Calculated properties

r²SCAN with independent particles and HSE06's gap, at 589 nm run on HgTe2O5 (Pbcn, orthorhombic) finished: optical birefringence at λ = 589 nm (provided ħω is below the direct bandgap) = 0.025, index of refraction at λ = 589 nm (if hν is below the direct bandgap) = 2.15
r²SCAN+rVV10 with independent particles and HSE06's gap, at 589 nm run on Hg3SiS2F6 (P-3m1) finished: optical birefringence at λ = 589 nm (provided ħω is below the direct bandgap) = 0.178, index of refraction at λ = 589 nm (if hν is below the direct bandgap) = 2.01
r²SCAN with independent particles and HSE06's gap, at 589 nm run on tin(II) fluoride (P4/nmm, tetragonal) finished: optical birefringence at λ = 589 nm (provided ħω is below the direct bandgap) = 0.099, index of refraction at λ = 589 nm (if hν is below the direct bandgap) = 1.81
r²SCAN with independent particles and HSE06's gap, at 589 nm run on CsYCdSe3 (Cmcm, orthorhombic) finished: optical birefringence at λ = 589 nm (provided ħω is below the direct bandgap) = 0.166, index of refraction at λ = 589 nm (if hν is below the direct bandgap) = 2.42
r²SCAN with independent particles and HSE06's gap, at 589 nm run on MgSn4O2(BO3)2 (P-4, tetragonal) finished: optical birefringence at λ = 589 nm (provided ħω is below the direct bandgap) = 0.109, index of refraction at λ = 589 nm (if hν is below the direct bandgap) = 2.14
r²SCAN+rVV10 with independent particles and HSE06's gap, at 589 nm run on Rb2PtCl4F2 (I4/mmm, tetragonal) finished: optical birefringence at λ = 589 nm (provided ħω is below the direct bandgap) = 0.224, index of refraction at λ = 589 nm (if hν is below the direct bandgap) = 1.85
r²SCAN+rVV10 with independent particles and HSE06's gap, at 589 nm run on titanite-type CaGe2O5 (C2/c, monoclinic) finished: optical birefringence at λ = 589 nm (provided ħω is below the direct bandgap) = 0.041, index of refraction at λ = 589 nm (if hν is below the direct bandgap) = 1.85
r²SCAN with independent particles and HSE06's gap, at 589 nm run on rhombohedral copper scandium oxide finished: optical birefringence at λ = 589 nm (provided ħω is below the direct bandgap) = 0.201, index of refraction at λ = 589 nm (if hν is below the direct bandgap) = 2.30
r²SCAN+rVV10 with independent particles and HSE06's gap, at 589 nm run on MgInBr3 (Cmcm, orthorhombic) finished: optical birefringence at λ = 589 nm (provided ħω is below the direct bandgap) = 0.021, index of refraction at λ = 589 nm (if hν is below the direct bandgap) = 2.21
r²SCAN with independent particles and HSE06's gap, at 589 nm run on AgMoO2(AsO4) (P2_1/c, monoclinic) finished: optical birefringence at λ = 589 nm (provided ħω is below the direct bandgap) = 0.235, index of refraction at λ = 589 nm (if hν is below the direct bandgap) = 2.18
r²SCAN with independent particles and HSE06's gap, at 589 nm run on Ba3SnO3Te (P6_3mc, hexagonal) finished: optical birefringence at λ = 589 nm (provided ħω is below the direct bandgap) = 0.002, index of refraction at λ = 589 nm (if hν is below the direct bandgap) = 2.34
r²SCAN+rVV10 with independent particles and HSE06's gap, at 589 nm run on Cs2ScInBr6 (Fm-3m, cubic) finished: optical birefringence at λ = 589 nm (provided ħω is below the direct bandgap) = 0.000, index of refraction at λ = 589 nm (if hν is below the direct bandgap) = 2.03
r²SCAN with independent particles and HSE06's gap, at 589 nm run on double perovskite Ba2CaMoO6 finished: optical birefringence at λ = 589 nm (provided ħω is below the direct bandgap) = 0.000, index of refraction at λ = 589 nm (if hν is below the direct bandgap) = 2.22
r²SCAN+rVV10 with independent particles and HSE06's gap, at 589 nm run on Ge2ICl3 (P2_1/m, monoclinic) finished: optical birefringence at λ = 589 nm (provided ħω is below the direct bandgap) = 0.380, index of refraction at λ = 589 nm (if hν is below the direct bandgap) = 2.40